HSE06 gives BaSr2O3 [Immm] (remark: doubtful) a directional harmonic mean hole mass ⟨1/mh*⟩⁻¹ of 0.899 m_e.

PBEsol gives the Al_Pt defect in a sheet of HfSnPtS6 (on 1 of 4 sublattice sites) a ΔE_sub of -0.68 eV.

r2SCAN gives Ag4SiSe4 [Cm, no. 8] a directional harmonic mean hole mass ⟨1/mh*⟩⁻¹ of 1.495 m_e.

HSE06 gives Mg8PdAu2 [Immm, no. 71] (remark: doubtful: it includes the strain energy of another functional's geometry) an E_f of -0.43 eV per atom.

HSEsol predicts that the (11-20) ScPbIO6 surface [P312, no. 149] (slab thickness = 8.1 Å) has an EA of 4.82 eV.

r2SCAN+rVV10 gives CoPd5As [P4/mmm, no. 123] an electronic density of states near the Fermi level (within about 0.4 eV) of 0.421 states/eV per atom and a maximum site-projected spin moment of 2.482 μ_B.

r2SCAN+D3(BJ)-ATM predicts that ZrAuGa [F-43m, no. 216] has a volume of 20.3 A^3/atom.

HISS gives a neutral Si vacancy in Y2PtSi [Amm2] (24-atom cell) an electronic density of states near the Fermi level (within about 0.4 eV) of 0.365 states/eV per atom.

PET-OMat-S (machine-learned potential) gives Sc10Bi3Sb5Te2 [Amm2, no. 38] a Voigt–Reuss–Hill shear modulus of 30.63 GPa, an E_VRH of 78.64 GPa, a largest normal-mode wavenumber at the simulation cell's Brillouin-zone center of 201.0 cm^-1, a mixing energy relative to Sc5Bi4Te and Sc5Sb4Te in the I4/mmm structure of 2.576 meV/atom, a VRH Poisson's ratio of 0.284 and an isotropic aggregate VP of 4.058 km s⁻¹.

r2SCAN+rVV10 predicts that the (101) surface of Sc5Ru4In [P4/mmm] (12.6 Å film) has an electronic density of states near the Fermi level (within about 0.2 eV) of 0.706 states/eV per atom.

PET-OMat-S (machine-learned potential) gives CeNiAl3Si [Cm, no. 8] a polycrystalline shear wave velocity of 3.518 km s⁻¹ and a Debye temperature from elastic constants of 449.7 K.

r2SCAN predicts that the (001) LuPO4 surface [I4_1/a, no. 88] (slab thickness = 5.5 Å) has a surface energy σ of 0.88 J/m2.